DFT results

When Sn2Ge3Se2Te2S (space group Cm) is calculated with DFT (PBE) (remark: doubtful: it includes the strain energy of another functional's geometry), the energy relative to the composition-weighted average of Sn2Ge3Se2Te3 and Sn2Ge3Se2S3 in their Cm forms is 6.040 meV per atom.